First-principles data

Compound	System	Method	Remark	Shortest bond length Si-Ni [Å]	Longest bond length Si-Ni [Å]	Bond length Si-Si [Å]	Bond length Si-C (to the adsorbate) [Å]
bare, unpassivated NiSi(010) (space group No. 62, Pnma setting, b shortest)	surface Si atom (bonded to 4 Ni and Si, and to C of the adsorbate; 0.2 Å above the adsorbate-free surface's top heavy atom; one of 2 alike) beside intact adsorbed dicobalt hexacarbonyl tert-butylacetylene, coverage 0.44 per nm²	r2SCAN+rVV10	the thin slab distorts; the surface is metastable, as it has a lower form; partly dissociated, with a bond stretched by over 18%; a bond of the surface opens	2.34	2.45	2.59	1.84